Calculated properties

crystal & symmetry & case & functional & remark & cell volume per atom [Å^3/atom] \\
\hline
rhombohedral NaH$_{3}$N$_{3}$C$_{3}$O$_{3}$Cl & R3m & -2.25% equibiaxial strain in (0001) & DFT (LDA) & - & 12.2 \\
In2SeS & P2/m & - & DFT-PBEsol & doubtful: it relaxed to a cell whose proportions differ from the given one's by over 8% & 24.3 \\